Crystal; Space group; Case; Method; Mean transverse strain [%]
trigonal In3AlAs2Sb2; P3m1; uniaxial [0001] strain of +1%; r2SCAN; -0.218
trigonal MgCdZnO3; P3m1; uniaxial [1-100] strain of +0.75%; r2SCAN; -0.269
rhombohedral SrSb2SnO6; R3; uniaxial [0001] strain of +1.5%; PBEsol; -0.050
hexagonal zinc telluride; P6_422; uniaxial [0001] strain of +0.75%; HSE06; -0.235